Simulation summary

HSE run on Zr₂TiMnS₆ (space group #146), iron-on-manganese substitution, substitution level 1/4 (remark: doubtful) finished: total spin magnetic moment of the cell = 17.21 μ_B, maximum local spin moment = 4.298 μ_B
r²SCAN run on pyrite-type SnO2 (space group Pa-3), W substituting for Sn, 1 in 8 (remark: doubtful: the moment doesn't fit the electron count, so bands are partly filled on this k-mesh) finished: total spin magnetic moment of the cell = 1.531 μ_B, maximum local spin moment = 1.162 μ_B
r²SCAN run on Cd₆SSe₂Te₃ (space group #25), neutral tellurium-on-cadmium antisite defect (site 1 of 4), 24 atoms/cell (remark: doubtful: the moment doesn't fit the electron count, so bands are partly filled on this k-mesh) finished: total spin magnetic moment of the cell = 0.666 μ_B, maximum local spin moment = 0.217 μ_B
GGA-PBEsol run on Cs2MgCrH6 (space group P-3m1), neutral Cs vacancy, 30-atom cell finished: total spin magnetic moment of the cell = 7 μ_B, maximum local spin moment = 2.236 μ_B
rVV10 run on Nb₂WReSe₈ (space group #25), indium-on-rhenium substitution, substitution level 1/4 (remark: doubtful) finished: total spin magnetic moment of the cell = 1.369 μ_B
EV93 run on Sc₂InN₃ (space group #123), neutral indium vacancy, 48 atoms/cell (remark: doubtful) finished: total spin magnetic moment of the cell = 0.110 μ_B, maximum local spin moment = 0.024 μ_B
r²SCAN run on La₂Ni₃IrGe₄ (space group #115), manganese-on-nickel substitution (5-fold site), substitution level 1/12 (remark: doubtful) finished: total spin magnetic moment of the cell = 5.588 μ_B
PBEsol+SOC run on KCeSiS₄ (space group #11), nitrogen-on-sulfur substitution (site 2 of 3), x_N = 12.5% (remark: doubtful: the moment doesn't fit the electron count, so bands are partly filled on this k-mesh) finished: total spin magnetic moment of the cell = 0.865 μ_B, maximum local spin moment = 0.663 μ_B, largest magnitude of the atomic orbital moment μL = 0.580 μ_B
TASK run on ordered PbSn₂Se₂.₅Te₀.₅ (space group #156), indium-on-tin substitution (site 2 of 4), substitution level 1/12 (remark: doubtful: the moment doesn't fit the electron count, so bands are partly filled on this k-mesh) finished: total spin magnetic moment of the cell = 0.778 μ_B, maximum local spin moment = 0.146 μ_B
DD-r²SCANH run on ordered Sn₀.₂₅Ge₀.₅Si₀.₂₅Se₂ (space group #3), aluminum-on-germanium substitution (site 2 of 2), substitution level 1/8 finished: total spin magnetic moment of the cell = 1 μ_B, maximum local spin moment = 0.055 μ_B
optPBE-vdW run on CaIn2SnO6 (space group R3), neutral In vacancy (site 1 of 2), 30-atom cell finished: total spin magnetic moment of the cell = 3 μ_B
mTASK run on hexagonal WO3 (space group P6/mmm), Ag substituting for W, 1 in 6 (remark: doubtful: the moment doesn't fit the electron count, so bands are partly filled on this k-mesh) finished: total spin magnetic moment of the cell = 1.21 μ_B, maximum local spin moment = 0.125 μ_B
r²SCAN run on Mg₃VO₄ (space group #65), calcium-on-magnesium substitution (site 1 of 2), substitution level 1/12 finished: total spin magnetic moment of the cell = 0.000 μ_B, maximum local spin moment = 2.336 μ_B
GGA-PBEsol run on Ba₅Cr₅O₁₄ (space group #164), sulfur-on-oxygen substitution (2-fold site), substitution level 1/14 (remark: not the ground state; doubtful: the cell isn't fully relaxed) finished: total spin magnetic moment of the cell = 11.1 μ_B, maximum local spin moment = 2.240 μ_B
r²SCAN+D3(BJ)-ATM run on La₃InO₆ (space group #36), phosphorus-on-oxygen substitution (site 4 of 4), substitution level 1/24 finished: total spin magnetic moment of the cell = 1 μ_B, maximum local spin moment = 0.501 μ_B
r²SCAN run on tetragonal perovskite strontium hafnate, tantalum-on-hafnium substitution, x_Ta = 25% (remark: doubtful) finished: total spin magnetic moment of the cell = 0.292 μ_B, maximum local spin moment = 0.113 μ_B
HLE17 run on NaY₂AgSe₄ (space group #10), neutral yttrium vacancy (site 1 of 2), 32 atoms/cell (remark: doubtful: the moment doesn't fit the electron count, so bands are partly filled on this k-mesh) finished: total spin magnetic moment of the cell = 2.454 μ_B, maximum local spin moment = 0.215 μ_B
r²SCAN run on La₂CrO₆ (space group #15), nitrogen-on-oxygen substitution (site 3 of 3), substitution level 1/24 finished: total spin magnetic moment of the cell = 1 μ_B, maximum local spin moment = 0.792 μ_B
TASK run on zincblende zinc sulfide, niobium-on-zinc substitution, substitution level 1/16 finished: total spin magnetic moment of the cell = 1 μ_B, maximum local spin moment = 0.700 μ_B
optB86b-vdW run on Ba₃WO₆ (tribarium tungstate) (space group #14), nitrogen-on-oxygen substitution (site 1 of 3), x_N = 8.33% finished: total spin magnetic moment of the cell = 1.001 μ_B, maximum local spin moment = 0.510 μ_B
r²SCAN+D3(BJ)-ATM run on Na₃InP₂O₈ (space group #12), silicon-on-phosphorus substitution, substitution level 1/8 finished: total spin magnetic moment of the cell = 1 μ_B, maximum local spin moment = 0.583 μ_B
r²SCAN+rVV10 run on ordered CsCl₀.₇₅Br₀.₂₅ (space group #221), neutral chlorine vacancy, 32 atoms/cell finished: total spin magnetic moment of the cell = 1 μ_B, maximum local spin moment = 0.022 μ_B
PBEsol+D3 run on LiLuS₂ (space group #166), phosphorus-on-sulfur substitution, substitution level 1/14 finished: total spin magnetic moment of the cell = 0.993 μ_B, maximum local spin moment = 0.514 μ_B
TASK run on θ-Al2O3 (space group C2/m), Pb substituting for Al (4-fold site), 1 in 16 finished: total spin magnetic moment of the cell = 0.994 μ_B, maximum local spin moment = 0.240 μ_B